r2SCAN+rVV10 predicts that a surface Ir atom (bonded to H and 9 Ir; level with the adsorbate-free surface's top heavy atom; one of 4 alike) beside reacted SiH3(NEt2) (split into C4H10NSi (on Ir) and 3 × H (on Ir)) on uncovered (111) face of iridium (adsorption density 0.98 nm⁻²) (remark: other products may be lower) has a bond length Ir-H of 1.92 Å, a shortest bond length Ir-Ir of 2.64 Å and a longest bond length Ir-Ir of 2.78 Å.